r2SCAN+rVV10 run on melt-quenched amorphous Si–B–Zr–O (20.8 at.% Si, 12 at.% B, 2.5 at.% Zr and 64.7 at.% O) (remark: a learned potential made the glass) finished: density = 2.364 g/cm3, E-modulus = 52.4 GPa, average cation coordination number = 3.75, mean nearest-neighbour bond distance = 1.589 Å, energy of formation = -2.87 eV per atom
r2SCAN+rVV10 run on amorphous Ge10As5Se45Te40 (remark: a learned potential made the glass) finished: density = 4.940 g/cm3, E-modulus = 17.1 GPa, average CN = 2.34, mean nearest-neighbour bond distance = 2.555 Å, energy of formation = 0.00216 eV per atom